Calculated properties

We ran r²SCAN+rVV10//rev-vdW-DF2 on the dissociation of adsorbed CH3OH into adsorbed CH3O and H on CH2CHCH2-precovered Ir(211) (1.8 CH2CHCH2 per nm²) (surface cell area 1.09 nm²) (remark: the same calculation in rev-vdW-DF2 missed its lab check on clean surfaces' barriers; any barrier to entering the layer is left out) and found that its energy of the transition state relative to the gas-phase reactant is -0.40 eV.
We ran rev-vdW-DF2 on NH3* → NH2* + H* on acac-precovered Mo(321) (1.8 acac/nm²) (1.67 nm² cell, acac: acetylacetonate) (remark: this method missed its lab check on clean surfaces' barriers; the layer has a lower arrangement that the search missed; any barrier to entering the layer is left out) and found that its energy of the transition state relative to the gas-phase reactant is -0.50 eV.
When SiH3Cl(ads) → SiH2Cl(ads) + H(ads) on TiSi2(111) (C54 phase, Si termination, F precoverage 15.4 nm⁻²) (surface cell area 1.36 nm²) is calculated with rev-vdW-DF2 (remark: this method missed its lab check on clean surfaces' barriers; the layer has a lower arrangement that the search missed; the barrier may be too high, as the path starts above the reactants' lowest state; the surface itself rearranges; counts from the reactant's rearranged layer; the top may be too high, as its layer is in a higher form than the reactant's; may include a further rebuilding of the surface), the energy of the transition state relative to the gas-phase reactant is 1.96 eV.
When CoH(PF3)4* → Co(PF3)4* + H* on I-precovered Co/Si-terminated CoSi(100) (3.8 I/nm²) (surface cell area 1.56 nm²) is calculated with RPBE//rev-vdW-DF2 (remark: the search may have missed a lower arrangement of the layer; any barrier to entering the layer is left out), the energy of the transition state relative to the gas-phase reactant is 1.83 eV.
When the reaction Ru(PhEt)(chd)* → Ru(cyclo[CH2CHCHCHCHCH])(PhEt)* + H* on Ru(10-15) precovered with 5.9 NH per nm² (1.69 nm² cell, PhEt: ethylbenzene, chd: 1,3-cyclohexadiene) is calculated with optB88-vdW//rev-vdW-DF2 (remark: the same calculation in rev-vdW-DF2 missed its lab check on clean surfaces' barriers; the barrier may be far too high, as the path may not begin at the reactant's lowest pose; the layer rearranges into a higher form than its reference, and a lower one may exist; the search may have missed a lower arrangement of the layer; the barrier may be too low, as DFT didn't follow the whole path), the energy of the transition state relative to the gas-phase reactant is -2.12 eV.
We ran rev-vdW-DF2 on H2O2* → OOH* + H* on acac-precovered Rh(111) (1.9 acac/nm²) (1.57 nm² cell, acac: acetylacetonate) (remark: this method missed its lab check on clean surfaces' barriers; any barrier to entering the layer is left out; only an estimate, as no saddle converged; a reactant or product has no intact minimum; further bonds break past the saddle) and found that its energy of the transition state relative to the gas-phase reactant is -0.30 eV.
We ran rev-vdW-DF2 on the reaction MoH2Cp2* → MoHCp2* + H* on Si-terminated tetragonal MoSi2(112) precovered with 7.3 H per nm² (surface cell area 1.65 nm²) (remark: this method missed its lab check on clean surfaces' barriers; the surface itself rearranges; any barrier to entering the layer is left out) and found that its energy of the transition state relative to the gas-phase reactant is -0.77 eV.
When dissociation of adsorbed SiCl4 into adsorbed SiCl3 and adsorbed Cl on Ni-terminated δ-Ni2Si(100), axes ordered b < a < c, at a CO precoverage of 5.7 nm⁻² (surface cell area 1.05 nm²) is calculated with RPBE//rev-vdW-DF2 (remark: the layer rearranges into a higher form than its reference, and a lower one may exist; any barrier to entering the layer is left out), the energy of the transition state relative to the gas-phase reactant is 1.60 eV.
We ran RPBE//rev-vdW-DF2 on the SiCl3-elimination step cyclo[C(CH3)(SiCl3)CHCHCHCH]* → (MeCp)* + SiCl3* on an Si-terminated HfSi(210) slab (cell axes ordered b < c < a) and found that its energy of the transition state relative to the gas-phase reactant is 1.53 eV.
We ran optB88-vdW//rev-vdW-DF2 on the reaction Sc(Me-amd)Cp2* → Sc(cyclo[CCHCHCHCH])(Me-amd)(Cp)* + H* on Al/Sc-terminated Al3Sc(111) precovered with 2.0 (Cp) per nm² (2.03 nm² cell, Me-amd: N,N'-dimethylacetamidinate) (remark: the same calculation in rev-vdW-DF2 missed its lab check on clean surfaces' barriers; any barrier to entering the layer is left out) and found that its energy of the transition state relative to the gas-phase reactant is -0.05 eV.
We ran RPBE//rev-vdW-DF2 on the IrF6* → IrF5* + F* step on IrSi(011) with Si termination, axes b < a < c, and 7.6 I per nm² preadsorbed (surface cell area 1.57 nm²) (remark: the layer rearranges into a higher form than its reference, and a lower one may exist; any barrier to entering the layer is left out) and found that its energy of the transition state relative to the gas-phase reactant is -0.35 eV.
When the reaction Ni(tmeda)Cl2* → NiCl2* + tmeda* on Ni/Si-terminated NiSi(111) precovered with 2.6 H per nm² (1.54 nm² cell, tmeda: tetramethylethylenediamine) is calculated with rev-vdW-DF2 (remark: this method missed its lab check on clean surfaces' barriers; the path may rise further; any barrier to entering the layer is left out; only an estimate, as no saddle converged), the energy of the transition state relative to the gas-phase reactant is -1.51 eV.
We ran rev-vdW-DF2 on the Si2Cl6* → 2 SiCl3* step on the Si-terminated NbSi2(10-12) surface at a precoverage of 6.5 CH3 per nm² (surface cell area 1.53 nm²) (remark: this method missed its lab check on clean surfaces' barriers; the surface itself rearranges; the layer rearranges into a higher form than its reference, and a lower one may exist; may include a further rebuilding of the surface; any barrier to entering the layer is left out; further bonds break past the saddle) and found that its energy of the transition state relative to the gas-phase reactant is 1.27 eV.
When the Cu(hfac)(cod)* → Cu(cyclo[CH2CH2CHCHCH2CHCHCH])(hfac)* + H* step on the aluminum-terminated θ-CuAl2(001) surface precovered with 1.6 CH3CH(CH2)CH3 per nm² (1.83 nm² cell, cod: 1,5-cyclooctadiene, hfac: hexafluoroacetylacetonate) is calculated with RPBE//rev-vdW-DF2 (remark: the layer has a lower arrangement that the search missed), the energy of the transition state relative to the gas-phase reactant is 1.01 eV.